DFT results

formula, space group, case, method, remark, result
hexagonal Ti3CuN2, P63/mmc, -, SG4, -, electronic DOS in a window of about ±0.4 eV centered on the Fermi energy 0.637 states/eV per atom
orthorhombic Rh5Sn, Cmmm, -, r2SCAN+rVV10, -, electronic DOS in a window of about ±0.4 eV centered on the Fermi energy 1.114 states/eV per atom
orthorhombic NiMn, Pmmn, -, MVS, -, electronic DOS in a window of about ±0.4 eV centered on the Fermi energy 1.435 states/eV per atom
tetragonal Ti3Fe2Zn, P4/mmm, -, r2SCAN, -, electronic DOS in a window of about ±0.4 eV centered on the Fermi energy 0.477 states/eV per atom
rhombohedral ordered Sr1.75Ca0.25As, R3m, fixed Sr7CaP4 cell, r2SCAN, -, electronic DOS in a window of about ±0.4 eV centered on the Fermi energy 0.474 states/eV per atom
hexagonal TaV2N3, P63mc, -, HSE06, -, electronic DOS in a window of about ±0.4 eV centered on the Fermi energy 0.318 states/eV per atom
ZrMnFeP2, F222, -, r2SCAN, -, electronic DOS in a window of about ±0.4 eV centered on the Fermi energy 0.544 states/eV per atom
orthorhombic Ca2FeCo3Si4, C222, -, PBEsol+SOC, -, electronic DOS in a window of about ±0.4 eV centered on the Fermi energy 0.570 states/eV per atom
trigonal TiSi4TaC6, P3m1, -, WC, "doubtful: the average over energy may be far from the value at the Fermi level itself, and can even change the other way", electronic DOS in a window of about ±0.4 eV centered on the Fermi energy 0.174 states/eV per atom
Hg7STe6, R-3m, -, optB88-vdW, doubtful, electronic DOS in a window of about ±0.4 eV centered on the Fermi energy 0.454 states/eV per atom
Hf2ZrCo3Ni3Ga3, Imm2, -, AM05, -, electronic DOS in a window of about ±0.4 eV centered on the Fermi energy 0.815 states/eV per atom; maximum spin magnetic moment on a single atom 0.000 Bohr magnetons
monoclinic MnCo3Ga2, P2/m, -, HSE06, doubtful: it relaxed to a cell whose proportions differ from the given one's by over 8%, electronic DOS in a window of about ±0.4 eV centered on the Fermi energy 0.289 states/eV per atom; spin polarisation near the Fermi level -19.04 %; maximum spin magnetic moment on a single atom 4.003 Bohr magnetons